Calculated properties

wurtzite AlN (P63mc), Os on Al's site, charge 0, spin 1/2, about Cs symmetry, nucleus: Al with 4 N at 1.88 to 1.91 Å, 3.25 Å from the atom with the most spin
functional: r2SCAN on HSE06 geometries
aluminum-27 nuclear quadrupole coupling eQV_zz/h: 3.18 MHz
net unpaired spin inside the atomic Voronoi polyhedron: 0.004 electrons

α-Al2O3 (R-3c), Ca on Al's site, charge +1, spin 1, about C1 symmetry, nucleus: Al with 6 O at 1.80 to 2.05 Å, 2.0 Å from the atom with the most spin, mean of 2 alike
functional: r2SCAN on HSE06 geometries
aluminum-27 nuclear quadrupole coupling eQV_zz/h: 4.99 MHz
net unpaired spin inside the atomic Voronoi polyhedron: -0.006 electrons